{"formula": "Sr3PbTe4", "sg": "#123", "case": "(110) surface plane, 9.8 Å thick film", "xc": "r²SCAN", "ionization energy [eV]": 4.66}
{"formula": "CoC4N2H4Cl2", "case": "neutral C vacancy (V(C)) in a sheet, 26 atoms/cell", "xc": "r2SCAN+rVV10", "remark": "doubtful", "ionization energy [eV]": 5.39}
{"formula": "Mg2Ta2O7", "sg": "#2", "case": "(010) surface plane, 5.1 Å thick film", "xc": "r²SCAN", "ionization energy [eV]": 7.15}
{"formula": "Ga2AlP2Sb", "sg": "Cm", "case": "(010) surface, 4.0 Å film", "xc": "TASK", "ionization energy [eV]": 5.67}
{"formula": "ScPoBr", "sg": "#59", "case": "freestanding sheet, number of layers: 2", "xc": "BEEF-vdW", "ionization energy [eV]": 5.08}
{"formula": "CaTlTeI", "sg": "#160", "case": "freestanding sheet, number of layers: 2", "xc": "HSE", "remark": "doubtful", "ionization energy [eV]": 6.37}
{"formula": "GaN (gallium(III) nitride)", "case": "(110)-oriented film, ~8 Å thick", "xc": "HSE", "ionization energy [eV]": 5.03}
{"formula": "PbGe2Br6", "case": "neutral Pb on the Ge site (Pb(Ge)) in a sheet, 27 atoms/cell", "xc": "HSE", "ionization energy [eV]": 7.11}
{"formula": "AcOBr (actinium oxybromide)", "sg": "#129", "case": "(100) surface plane, 10.7 Å thick film", "xc": "HSE12", "ionization energy [eV]": 6.39}
{"formula": "KBaSb", "sg": "P63/mmc", "case": "(11-20) surface, 11.9 Å film", "xc": "MS2", "ionization energy [eV]": 2.62}
{"formula": "PbCd3S4", "sg": "Cm", "case": "(010) surface, 10.5 Å film", "xc": "GGA-PBEsol", "ionization energy [eV]": 5.39}
{"formula": "ordered Mg0.5Cd0.5S", "case": "(010)-oriented film, ~13 Å thick", "xc": "PBEsol+D3(BJ)", "ionization energy [eV]": 5.30}